Calculated properties

Q: What does r2SCAN+rVV10 give for C16H18N2O3S [P-1, no. 2]?
A: The average Bader volume per C atom is 9.3 Å3, the average Bader volume per H atom is 6.5 Å3, the average Bader volume per O atom is 15.9 Å3, the average Bader volume per N atom is 11.8 Å3 and the average Bader volume per S atom is 25.6 Å3.

Task: estimate the r2SCAN result for La3GeSi [Pmmn, no. 59].
Answer: average Bader volume per La atom 27.2 Å3, average Bader volume per Ge atom 31.0 Å3 and average Bader volume per Si atom 29.9 Å3

Q: What does r2SCAN+rVV10 give for KCaInTe3 [Cmcm, no. 63]?
A: The average Bader volume per K atom is 23.2 Å3, the average Bader volume per Ca atom is 14.8 Å3, the average Bader volume per In atom is 23.0 Å3 and the average Bader volume per Te atom is 50.6 Å3.

Q: What does r2SCAN give for CuAu4 [C2/m, no. 12]?
A: The average Bader volume per Cu atom is 10.9 Å3 and the average Bader volume per Au atom is 17.8 Å3.